Computed values

K2Cu3Ge5O14 in P-1 | r2SCAN+U+rVV10 | bulk modulus K 66 GPa